Simulation summary

bare Ta(110) surface, surface Ta atom (bonded to 10 Ta, and to Ge of the adsorbate; level with the adsorbate-free surface's top heavy atom) beside reacted GeH4 (split into GeH (on Ta) and 3 × H (on Ta)), coverage 0.81 per nm²; PBEsol ΔSCF on r2SCAN+rVV10 geometries (remark: its lab check passed, but had no case like this; other products may be lower); binding energy of the Ta 4f7/2 photoemission line (zero at the Fermi level, calibrated using one measured line) 21.76 eV; binding energy offset of the tantalum 4f7/2 photoemission peak from the substrate's own peak 0.19 eV